Simulation summary

Q: What does r2SCAN give for the (101̄0) face of LaPd₂Ga (R3̄m, rhombohedral) (film 7.6 angstroms in thickness)?
A: The work function Φ is 3.21 eV.

Q: What does HSE06 give for Pb₂TiNbO₆ (P4/mmm, tetragonal)?
A: The electronic density of states near the Fermi level (within about 0.4 eV) is 0.226 states/eV per atom.

Task: estimate the PBEsol result for the (100) face of CoTeO₃ (cobalt(II) tellurite) (Pnma, orthorhombic) (film 12.0 angstroms in thickness) (remark: not the ground state).
Answer: max. atomic spin moment m_s 2.476 Bohr magnetons

Q: What does HSE06 give for a film, in (010) orientation, of Ca₆Pd₅Ag (approximately 15 Å thick, {110} in cubic notation, with lanthanum replacing the outermost calcium)?
A: The electronic density of states near the Fermi level (within about 0.2 eV) is 0.532 states/eV per atom.

Q: What does r2SCAN+D3(BJ) give for a neutral W vacancy in NbWS₃Te (Pm, monoclinic) (periodic cell with 36 atoms)?
A: The electronic density of states near the Fermi level (within about 0.4 eV) is 0.444 states/eV per atom.

Q: What does BEEF-vdW give for Zn-site Cd in Hf₄ZnGaN₂ (P6̄m2, hexagonal) (1 out of 4)?
A: The electronic density of states near the Fermi level (within about 0.4 eV) is 0.337 states/eV per atom.

Task: estimate the vdW-DF-cx result for a neutral Ba vacancy (4-fold site) in Ba₅Mg₄In₄ (P1̄, triclinic) (26-atom supercell, referenced to the pure elements) (remark: doubtful: it includes the strain energy of another functional's geometry).
Answer: formation energy E_f 1.78 eV

Task: estimate the PBEsol result for Zn-site In in AuCu₂Zn (P4/mmm, tetragonal) (1 out of 8).
Answer: electronic density of states near the Fermi level (within about 0.4 eV) 0.307 states/eV per atom